Calculated properties

| Compound | Space group | Case | Theory | Remark | Result |
|---|---|---|---|---|---|
| tetragonal Al2CuNi3 | #123 | neutral missing Ni atom (VNi) (next to 8 Al and 6 Ni), 24-atom cell | LAK | doubtful: the average over energy may be far from the value at the Fermi level itself, and can even change the other way | density of states within about 0.4 eV of the Fermi level 0.446 states/eV per atom |
| monoclinic Y6AsSb5 | #12 | neutral Y antisite on the Sb site (YSb) (site 2 of 3), 36-atom cell, from the pure elements | DFT-LDA | doubtful: it includes the strain energy of another functional's geometry | formation energy 4.11 eV |
| triclinic V2BiGaO8 | #2 | - | DFT (PBEsol) | - | volume 11.5 Å³ per atom |
| orthorhombic Cu7Ag2 (110) surface | #71 | 8.4 Å film | r2SCAN meta-GGA | - | mean distance to the nearest neighbour 2.499 Å; distance between the film's outermost nuclei 6.561 Å; shortest distance between two atoms 2.443 Å |
| rhombohedral AlGa4In2As7 | #160 | neutral In antisite on the Al site (InAl), 56-atom cell, from the pure elements | DFT (PBEsol) | - | formation energy 0.51 eV |
| orthorhombic RuV2 (001) surface | #63 | 10.5 Å film | DFT (PBEsol) | - | work function 4.78 eV |
| chalcopyrite ZnSiAs2 | - | Sn atom occupying a Si lattice site (SnSi), 1 in 8 | DFT (PBEsol) | - | median energy of the optical transitions 3.624 eV |
| hexagonal Zn4YMg | #191 | neutral missing Y atom (VY), 36-atom cell, from the pure elements | DFT (PBEsol) | - | formation energy 3.29 eV |